Calculated properties

1. amorphous In-Ga-Zn-O (In:Ga:Zn = 2:2:1), H atom (neighbours Zn at 2.03 Å (which has 4 O), Zn at 2.06 Å (4 O); nearest O at 2.22 and 2.51 Å) with the most spin in its sphere at interstitial H (charge 0; as H on metal; nearest metals Zn at 2.0 Å, Zn at 2.1 Å, Ga at 2.8 Å, Zn at 2.9 Å and Ga at 3.0 Å): LAK on r²SCAN geometries (remark: a learned potential made the glass; this form is never the stable one in HSE06) isotropic ¹H hyperfine coupling 1179 MHz, principal ¹H hyperfine value (smallest in size) 1175 MHz, principal ¹H hyperfine value (middle in size) 1179 MHz, principal ¹H hyperfine value (largest in size) 1182 MHz